Calculations on orthorhombic Hg$_2$(HF$_2$)F·2H$_2$O (space group Cmmm) with r²SCAN+D4 yield a volume per atom of 14.5 Å^3/atom.

Calculations on orthorhombic neodymium thorium carbide (Nd$_3$Th$_2$C$_4$) (space group Immm) with DFT-r2SCAN yield a volume per atom of 21.4 Å^3/atom.

Calculations on GeAsTe (space group P3m1) with DFT-HSE06 yield a calculated E$_{gap}$ of 0.00 eV.

With DFT-r2SCAN, we obtain for Ba2Mg3GeSb2 (space group P63/mmc) a formation energy of -0.81 eV atom⁻¹.

Calculations on SrPt (space group P63/mmc) with DFT-r2SCAN yield a ρ of 8.52 g/cc and a total DOS at the Fermi energy of 0.34 per eV per atom.

Calculations on trigonal BiAlTeO$_6$ (space group P$\bar{3}$1c) with a fit to the RPA's screening (on r²SCAN's bands) yield an inverse range of the dielectric screening of 1.37 Å⁻¹.

Calculations on rhombohedral sodium calcium nitride (NaCa$_2$N) (space group R$\bar{3}$m) with r²SCAN+rVV10 yield a median-to-maximum ratio of the plasma frequencies along the three principal axes of 1.

Calculations on tetragonal sodium calcium copper antimonide (NaCaCu$_2$Sb$_4$) (space group P4mm) with DFT-PBEsol yield a calculated E$_{gap}$ of 0.00 eV.

With r²SCAN+U, we obtain for rhombohedral WO$_3$ (tungsten(VI) oxide) (space group R3c) a high-frequency dielectric constant ε$_∞$ of 5.24, a wavenumber of the lowest optical phonon at the Γ point of 59 cm^-1 and a frequency of the highest optical mode at the Γ point (LO–TO splitting included) of 1073 cm^-1. Measurements on WO3 (P21/c) find an electronic permittivity of 5 (300 K).

With an optimally tuned hybrid (PBE-based, with a spin-orbit correction), we obtain for orthorhombic CuC$_4$N$_3$ (space group Ima2) a calculated energy difference ΔE$_g$ between the smallest direct and fundamental band gaps using the optimally tuned (OT) hybrid of 0.05 eV.

With r²SCAN, of the electrons alone, we obtain for PtHf2N2Br4 (space group C2/m) a birefringence of 0.518 and a n of 2.205.

Calculations on orthorhombic yttrium protactinium aluminum carbide (YPaAl$_2$C$_3$) (space group Pmn2$_1$) with DFT-r2SCAN yield a ρ of 6.76 g/cc, an energy relative to competing phases of 12 meV per atom and a crystal binding energy relative to isolated atoms of 6.27 eV atom⁻¹.

Calculations on orthorhombic neodymium silver titanium oxide (NdAgTi$_2$O$_6$) (space group Cmcm) with DFT-r2SCAN (remark: 4f moments left out) yield a total magnetic moment per atom of 0.00 Bohr magnetons per atom.

Calculations on KLiS (space group P4/nmm) with DFT-r2SCAN yield a calculated minimum direct band gap of 3.79 eV.

With DFT-HSE06, we obtain for orthorhombic barium titanium tin oxide (Ba$_2$TiSnO$_6$) (space group Amm2) a calculated minimum direct band gap of 4.23 eV.

Calculations on rhombohedral silver bismuth titanium oxide (AgBiTi$_2$O$_6$) (space group R3) with DFT-r2SCAN yield a volume per atom of 11.9 Å^3/atom.

With a learned potential, on a structure that the potential relaxed and DFT didn't, we obtain for orthorhombic Ti$_2$Be$_2$Ga intermetallic (space group Fdd2) a V$_{MLIP}$ (MLIP-relaxed geometry, not DFT-relaxed) of 13.06 Å^3/atom, a formation energy from a machine-learning potential on its own relaxed structure without DFT relaxation of -0.236 eV atom⁻¹ and an energy relative to competing phases from a machine-learning potential, on a geometry optimized with the potential but not with DFT of 82 meV per atom.

Calculations on monoclinic CoTeCl (space group C2/m) with r²SCAN+rVV10 (remark: without LO-TO splitting) yield a highest optical phonon frequency at Γ of 284 cm^-1.

With DFT-HSE06, we obtain for tetragonal (PCl$_4$)(TeCl$_5$) (space group P4/n) a calculated minimum direct band gap of 2.32 eV.

Calculations on Rb2BeF6 (space group Fm-3m) with DFT-r2SCAN yield a volume per atom of 16.2 Å^3/atom.

Calculations on tetragonal titanium platinum nitride (Ti$_3$PtN) (space group P4/mbm) with r²SCAN+rVV10, from the Fermi surface yield an average plasma frequency ω$_p$ of 3.09 eV.

Calculations on monoclinic rubidium chromium tin selenide (RbCrSnSe$_4$) (space group Pm) with r²SCAN+rVV10 yield a volume per atom of 28.9 Å^3/atom.

Calculations on Ga2SnO4 (space group Ama2) with DFT-PBEsol yield a volume per atom of 14.8 Å^3/atom.

Calculations on rhombohedral HgBr$_2$ (mercuric bromide) (space group R$\bar{3}$m) with r²SCAN+D4 yield a maximum zone-center phonon frequency without the nonanalytic correction of 257 cm^-1, a frequency ω of the phonon with the highest Raman intensity of 195 cm^-1, a scattering efficiency S of the strongest band at Raman shifts above 50 cm⁻¹ of 1968.6 10⁻⁹ per cm and steradian, a Raman efficiency summed over all non-longitudinal modes above 50 cm⁻¹ of 2796.9 10⁻⁹ per cm and steradian and a contribution of the strongest Raman mode to the total peak area above 50 cm⁻¹ (without longitudinal optical modes) of 70 %.

Calculations on monoclinic Ba$_2$Ge$_3$Te (space group P2$_1$/m) with DFT-PBEsol yield a minimum directional plasma frequency of 0.22 eV, a ħω_p (largest principal component) of 5.79 eV, an RMS Fermi velocity v$_F$,rms of 8.08 10⁵ m/s, a resistivity scaling figure of merit ρ$_0$ × λ of 42.8 10⁻¹⁶ Ω m², a resistivity × electron MFP, best axis of 14.9 10⁻¹⁶ Ω m² and a degree of current spin polarization (negative when minority-spin dominated) of 0.0 %.

Calculations on tetragonal palladium aluminum iodide (Pd$_5$AlI$_2$) (space group I4/mmm) with r²SCAN+rVV10 yield a ρ of 8.33 g/cc, a crystal binding energy relative to isolated atoms of 4.04 eV atom⁻¹ and a total DOS at the Fermi energy of 0.329 per eV per atom. When it is measured, the density is 8.405 g/cm³ (single crystal, X-ray density, X-ray diffraction).

Calculations on orthorhombic zirconium platinum nitride (Zr$_2$PtN) (space group Cmcm) with DFT-r2SCAN yield a total magnetic moment per atom of 0.00 Bohr magnetons per atom.

With r²SCAN+rVV10, we obtain for monoclinic YCBr (space group C2/m) a plasma energy (minimum over polarisation directions) of 0.39 eV, an α$_{sol}$ (flat surface) of 54 %, a plasmonic quality factor −ε$_1$/ε$_2$ at 633 nm of 0.00, a reflectivity at 633 nm of 35 %, a visible light transmission (VLT) at 10 nm film thickness of 93 % and an absolute reflectance anisotropy between polarizations at 633 nm of 82 points.

With DFT-PBE, we obtain for rhombohedral KN$_3$ (potassium azide) (space group R$\bar{3}$m) a ρ of 1.58 g/cc, an energy relative to competing phases of -73 meV per atom and a crystal binding energy relative to isolated atoms of 4.31 eV atom⁻¹. In the lab, KN3 (body-centred tetragonal, I4/mcm) shows a density of 2.04 g/cm³.

With DFT-r2SCAN, we obtain for tetragonal V$_2$H (divanadium hydride) (space group I4$_1$/amd) a ρ of 6.00 g/cc, an energy relative to competing phases of 9 meV per atom, a crystal binding energy relative to isolated atoms of 4.07 eV atom⁻¹ and a total DOS at the Fermi energy of 0.71 per eV per atom.

With DFT-r2SCAN, we obtain for tetragonal Y$_2$Cu$_2$Cd intermetallic (space group P4/mbm) a largest site-resolved magnetic moment of 0.04 Bohr magnetons, a saturation magnetisation μ_0M_s of 0.04 T, an absolute DOS spin polarization at E$_F$ of 5 % and a ferromagnetic stabilization energy relative to the lowest competing magnetic order of 1 meV per magnetic atom.

With DFT-r2SCAN, we obtain for CaH2F2 (space group Pa-3) a total magnetic moment per atom of 0.00 Bohr magnetons per atom.